First-principles data

Task: estimate the r2SCAN result for Ga$_4$CuNi (I4/mcm, no. 140).
Answer: interband imaginary permittivity ε″ at 0.5 eV 107, interband imaginary permittivity ε″ at 0.75 eV 72, interband imaginary permittivity ε″ at 1 eV 45, interband imaginary permittivity ε″ at 1.25 eV 29, interband imaginary permittivity ε″ at 1.5 eV 21 and interband imaginary permittivity ε″ at 2 eV 17